Compound, Case, Functional, Proportion of the vibrational mode's kinetic energy localised on the nitrogen of the defect, Fractional contribution to the kinetic energy of the mode from one nitrogen atom located 1.47 Å from the defect boron, E_kin(atom)/E_kin(mode) for N at 1.40 Å from the defect N (larger ratio of 2 such atoms), Kinetic energy distribution (KED) fraction of the mode for N at 1.40 Å from the defect N (lower-share atom of 2), Proportion of the vibrational mode's kinetic energy localised on the boron of the defect, Fractional contribution to the kinetic energy of the mode from one nitrogen atom located 1.46 Å from the defect boron
GaN, "N–B complex (N_i–B_Ga), charge +2, Cs symmetry, local vibrational mode: the 11th highest of 11, in a phonon gap", r2SCAN, 0.20, 0.20, 0.10, 0.09, 0.09, 0.06